Calculated properties

crystal & case & method & remark & log10 of the prefactor of the reaction from the adsorbed state in s⁻¹ (250 °C) & log10 of the rate constant of the reaction from the adsorbed state in s⁻¹ (250 °C) & log10 of the reverse rate constant in s⁻¹ (250 °C) & log10 of the reaction probability per collision (250 °C) \\
\hline
bare Mo(110) surface & reaction Mo(CO)6 → Mo(CO)5* + CO* at a full inhibitor layer of trimethylamine (bound by NMe3 → C3H8N* + ½ H2; 3.3 per nm²), in-plane cell area 1.54 nm², pressure of the gas 10 Pa & transition-state theory on r2SCAN+rVV10 & not checked against measurements; from a constrained structure, not a true saddle; the rate leaves out the wait in a deeper state, so may be far too fast; the top may be a constrained point on the way into the layer; with estimated vibrations & 10.8 & 12.2 & -6.5 & -0.5 \\